DFT results

Compound  Space group  Method  Result
LiI·2H2O  P-1, no. 2  r2SCAN with spin–orbit coupling  valence-band spin splitting 0.00 meV; spin-splitting coefficient αVB 0.00 eV Å; conduction band spin-splitting energy 0.00 meV; spin-splitting coefficient αCB 0.00 eV Å
Ca-Au-Zn compound CaAu4Zn6  P-6m2, no. 187  r2SCAN  first-neighbor distance r(Au–Zn) 2.56 Å; first-neighbor distance r(Ca–Au) 3.26 Å
CaAgGa2  Pnma  r2SCAN  imaginary part of the interband dielectric function at 0.5 eV 36; imaginary part of the interband dielectric function at 0.75 eV 24; imaginary part of the interband dielectric function at 1 eV 20; imaginary part of the interband dielectric function at 1.25 eV 19; imaginary part of the interband dielectric function at 1.5 eV 20; imaginary part of the interband dielectric function at 2 eV 25
lithium barium copper oxide LiBa2Cu3O6  Fmmm, no. 69  r2SCAN  energy above hull (E_hull) 0.0 meV/atom; cohesive energy (E_coh) 4.56 eV/atom; mass density 5.70 g/cc
CsAmPS4  P21/m, no. 11  r2SCAN+rVV10  b-axis hole effective mass 1.8 m0
Mg-Ag-Bi compound MgAgBi  F-43m, no. 216  r2SCAN+rVV10  B0 61 GPa
U-Pt-Ga compound U3Pt4Ga2  C2/m, no. 12  r2SCAN  formation energy per atom -0.89 eV/atom
silver mercury chloride Ag3HgCl6  P21/c, no. 14  r2SCAN+rVV10  Ag 4d electron count per atom (filled states) 9.8; centroid of the occupied Ag 4d PDOS (EF = 0) -2.66 eV; Hg 5d electron count per atom (filled states) 10; centroid of the occupied Hg 5d PDOS (EF = 0) -6.12 eV; Cl 3p electron count per atom (filled states) 5.5; centroid of the occupied Cl 3p PDOS (EF = 0) -2.91 eV
zirconium lead phosphide Zr5Pb3P  P63/mcm, no. 193  r2SCAN  P 3p electron count per atom (filled states) 3.6; centroid of the occupied P 3p PDOS (EF = 0) -4.09 eV
K2Te2  P-62m  r2SCAN+rVV10  avg. Bader vol. (K) 24.1 Å³; avg. Bader vol. (Te) 56.4 Å³
cesium mercury plutonium chloride CsHgPu2Cl8  P2/m, no. 10  r2SCAN+rVV10  V/N 33.9 A^3/atom
NaMgBO3  C2/c, no. 15  r2SCAN  DOS effective mass md* of the conduction band 0.48 m0; conduction-band effective DOS at 300 K 8.4e+18 per cm³; gap to the next-higher conduction band 2.32 eV; hole effective mass mp* 1.8 m0; DOS effective mass m*_DOS (holes) 2.9 m0; effective density of states for holes at T = 300 K 1.3e+20 per cm³